B1 Br1 F6 S1 (Cm), element: S, hole: whole
functional: r2SCAN, with a whole hole
S K-edge E0 (first inflection, FCH): 2476.2 eV
S K-edge first-peak energy with a full core hole: 2476.6 eV
cross-section σ at the first sulfur K-edge NEXAFS peak with a full 1s hole: 1.149 Mb
S K-edge XAS energy at maximum intensity, E_max (FCH): 2476.6 eV